First-principles data

SnSb in P6/mmm, hexagonal by PET-OMat-S (machine-learned potential) → minimum optical phonon frequency ω_min at the Γ point (imaginary modes negative) 41.96 cm⁻¹
TiAsCl in P3m1, trigonal, +3% biaxial strain in the (0001) plane by PBE+D3(BJ) → minimum optical phonon frequency ω_min at the Γ point (imaginary modes negative) 133.7 cm⁻¹
MnZn5O6 in Cm, monoclinic by rigid-ion Morse (force field) (remark: not the ground state) → minimum optical phonon frequency ω_min at the Γ point (imaginary modes negative) 87.59 cm⁻¹
TiS2 in P42/nmc, tetragonal, at 8 GPa by LDA → minimum optical phonon frequency ω_min at the Γ point (imaginary modes negative) -115.5 cm⁻¹
Sn2AlTaO6 in P4/mmm, tetragonal by SevenNet-l3i5 (machine-learned potential) → minimum optical phonon frequency ω_min at the Γ point (imaginary modes negative) -127.2 cm⁻¹
Na4HgP2 in R-3m, rhombohedral by GGA-PBEsol → minimum optical phonon frequency ω_min at the Γ point (imaginary modes negative) 49.14 cm⁻¹
InBi in P4/nmm, tetragonal, -1.2% uniaxial strain along [001] by PBE+D3(BJ) → minimum optical phonon frequency ω_min at the Γ point (imaginary modes negative) 51.49 cm⁻¹
FeOCl-type TiNBr, +1.5% biaxial strain in the (001) plane by LDA → minimum optical phonon frequency ω_min at the Γ point (imaginary modes negative) 76.41 cm⁻¹
Ti2N2O in Cmc21, orthorhombic by MACE-MPA-0 (machine-learned potential) → minimum optical phonon frequency ω_min at the Γ point (imaginary modes negative) 79.70 cm⁻¹
Cd2SSe in P3m1, trigonal, -0.75% uniaxial strain along [0001] by PET-OMAD-S (machine-learned potential) → minimum optical phonon frequency ω_min at the Γ point (imaginary modes negative) 35.81 cm⁻¹
Ga2AlPAs2 in P3m1, trigonal, -1.5% biaxial strain in the (11-20) plane by GGA-PBEsol → minimum optical phonon frequency ω_min at the Γ point (imaginary modes negative) 52.96 cm⁻¹
w-BN, -0.75% biaxial strain in the (0001) plane by GGA-PBE → minimum optical phonon frequency ω_min at the Γ point (imaginary modes negative) 473.3 cm⁻¹
TiSiO4 in I-4, tetragonal by rigid-ion Morse (force field) → minimum optical phonon frequency ω_min at the Γ point (imaginary modes negative) 79.97 cm⁻¹
PbSrRu2O6 in Imm2, orthorhombic by SevenNet-0 (machine-learned potential) → minimum optical phonon frequency ω_min at the Γ point (imaginary modes negative) 56.55 cm⁻¹
CuAlTi2O6 in R3, rhombohedral by GGA-PBEsol → minimum optical phonon frequency ω_min at the Γ point (imaginary modes negative) 85.67 cm⁻¹
chalcopyrite CdGeAs2 in I-42d, tetragonal, +0.75% biaxial strain in the (001) plane by LDA → minimum optical phonon frequency ω_min at the Γ point (imaginary modes negative) 44.71 cm⁻¹